Simulation summary

Calculations on Ba₂Cu₂IrO₆ in R3̄m with DFT-r2SCAN yield a slope of ln(magnetic moment) vs. ln(volume) of 0.70 and an incompressibility K of 110 GPa.
With r2SCAN+rVV10, we obtain for RbMg₄Sb₂As in P4/mmm an average net Bader charge per Rb atom of 0.80 e, an average net Bader charge per Mg atom of 1.55 e, an average net Bader charge per Sb atom of -2.23 e and an average net Bader charge per As atom of -2.56 e.
Calculations on SrLaPd₄ in F4̄3m with DFT-r2SCAN yield a formation energy per atom of -0.7 eV atom⁻¹.
Calculations on Ba₃Pd₂In₃ in Cmcm with DFT-r2SCAN yield an average net Bader charge per Ba atom of 1.16 e, an average net Bader charge per Pd atom of -1.09 e and an average net Bader charge per In atom of -0.43 e.